Compound	Case	Method	Remark	Result
AlH(CH3)Br(ads) → Al(CH3)Br(ads) + H(ads) on Al-terminated Al3Ti(110)	-	RPBE//rev-vdW-DF2	-	forward activation barrier from the adsorbed reactant 0.22 eV; E_TS relative to the gas-phase reactant -0.95 eV
reaction Ru(EtCp)* → Ru(cyclo[C(CH2CH3)CCHCHCH])* + H* on Ru(10-15)	-	RPBE//rev-vdW-DF2	the barrier may be far too high, as the path may not begin at the reactant's lowest pose	forward activation barrier from the adsorbed reactant 0.91 eV
the reaction BH2Cl* → BHCl* + H* on Cu(111)	-	optB88-vdW//rev-vdW-DF2	the same calculation in rev-vdW-DF2 missed its lab check	forward activation barrier from the adsorbed reactant 0.60 eV; E_TS relative to the gas-phase reactant -0.31 eV
reaction Ni(CO)3* → Ni(CO)2* + CO* on Al/Ni-terminated NiAl(110) precovered with 5.3 Al(CH3) per nm²	slab cell with a surface area of 0.94 nm²	rev-vdW-DF2	this method missed its lab check on clean surfaces' barriers; the barrier may be too low, as DFT didn't follow the whole path	forward activation barrier from the adsorbed reactant 0.30 eV; activation energy of the reverse reaction from the separately adsorbed products 1.08 eV; coverage-induced shift of the transition-state energy from its clean-surface value, both relative to the gas phase 0.23 eV
the reaction TiCp2* → Ti(cyclo[CCHCHCHCH])(Cp)* + H* on Si-terminated C54-TiSi2(111)	-	RPBE//rev-vdW-DF2	-	forward activation barrier from the adsorbed reactant 1.04 eV
the reaction N2* → 2 N* on Si-terminated tetragonal WSi2(112)	-	optB88-vdW//rev-vdW-DF2	the same calculation in rev-vdW-DF2 missed its lab check; the surface itself rearranges	forward activation barrier from the adsorbed reactant 1.06 eV; E_TS relative to the gas-phase reactant 0.89 eV
the reaction Ir(acac)3* → Ir(acac)2* + acac* on Ir(211)	acac: acetylacetonate	r2SCAN+rVV10//rev-vdW-DF2	the same calculation in rev-vdW-DF2 missed its lab check; DFT didn't follow the whole path	forward activation barrier from the adsorbed reactant 1.22 eV; E_TS relative to the gas-phase reactant -2.77 eV
the reaction Ti(N(CH3)2)3* → Ti(N(CH3)2)2* + N(CH3)2* on Al-terminated γ-TiAl(110)	-	r2SCAN+rVV10//rev-vdW-DF2	the same calculation in rev-vdW-DF2 missed its lab check; the energy of spin polarization is rev-vdW-DF2's; the program warned about an electronic state; the slab's lower magnetic state isn't used	forward activation barrier from the adsorbed reactant 1.14 eV
reaction Ta(HF)N* → TaN* + HF* on N-terminated ε-TaN(10-11)	-	optB88-vdW//rev-vdW-DF2	the same calculation in rev-vdW-DF2 missed its lab check; a reactant or product has no intact minimum	forward activation barrier from the adsorbed reactant 0.32 eV
the reaction CHCHCHCHCHCHO* → CHCHCHCHCHCO* + H* on Rh(111)	-	r2SCAN+rVV10//rev-vdW-DF2	the same calculation in rev-vdW-DF2 missed its lab check; the slab's lower magnetic state isn't used	forward activation barrier from the adsorbed reactant 0.45 eV
splitting of CHCHCHCHC* into CHCHCHC* + CH* on the mixed nitrogen/titanium-terminated TiN(100) surface	-	RPBE//rev-vdW-DF2	-	forward activation barrier from the adsorbed reactant 1.33 eV
C2H5* ⟶ C2H4* + H* at the Si-terminated (011) facet of IrSi (lattice constants b < a < c)	-	RPBE//rev-vdW-DF2	-	forward activation barrier from the adsorbed reactant 1.41 eV
the reaction CH3CH(CH2)NC(CH3)N* → CH3C(N)NCH(CH2)CH2* + H* on Al/Co-terminated CoAl(110)	-	RPBE//rev-vdW-DF2	-	forward activation barrier from the adsorbed reactant 1.31 eV
bond scission of adsorbed BH2 that gives BH* and H* on molybdenum (110)	-	rev-vdW-DF2	this method missed its lab check	forward activation barrier from the adsorbed reactant 0.41 eV
reaction Co(iPr-amd)2* → Co(iPr-amd)* + iPr-amd* on Co(0001)	iPr-amd: N,N'-diisopropylacetamidinate	r2SCAN+rVV10//rev-vdW-DF2	the same calculation in rev-vdW-DF2 missed its lab check; may be bound too weakly, as this method favours another spin; DFT didn't follow the whole path	forward activation barrier from the adsorbed reactant 0.50 eV; E_TS relative to the gas-phase reactant -2.61 eV
SiH2F(ads) → SiHF(ads) + H(ads) on Si-terminated NiSi2(111)	-	r2SCAN+rVV10//rev-vdW-DF2	the same calculation in rev-vdW-DF2 missed its lab check	forward activation barrier from the adsorbed reactant 0.71 eV